Calculated properties

Si3C in P-3m1, uniaxial [11-20] strain of +3%, laterally clamped
functional: MEAM (force field)
strain-induced change in total energy: 9.580 meV per atom
stress along the uniaxial loading direction (positive for tension): 6.777 GPa

NbSi2C3 in I-4m2
functional: DFT-PBEsol
remark: without LO-TO splitting
ω_max(Γ): 778 cm^-1

VKCl3 in P63/mmc
functional: mBEEF
remark: not the ground state
largest local spin magnetic moment μ_spin: 2.684 μ_B

NbTaK2O6 in Imm2
functional: DFT-PBEsol
volume: 12.7 A^3/atom

Zr3As4 in I-43d
functional: SG4
electronic DOS in a window of about ±0.4 eV centered on the Fermi energy: 0.263 states/eV per atom

CdHgSe2 in Cm, at the lattice parameters of HgCdS2
functional: PET-OMat-S+D3(BJ) (machine-learned potential)
remark: without LO-TO splitting
ω_max(Γ): 233 cm^-1

GaPtLaZn2 in I4mm
functional: DFT-PBEsol
volume: 19.1 A^3/atom

NiMg2Si in P63/mmc
functional: DFT-PBEsol
electronic DOS in a window of about ±0.2 eV centered on the Fermi energy: 0.343 states/eV per atom
Hill shear modulus: 58.62 GPa
VRH-averaged elastic modulus E: 142.8 GPa
single-crystal elastic constant C11: 205.3 GPa
single-crystal elastic constant C12: 77.25 GPa
single-crystal elastic constant C13: 39.31 GPa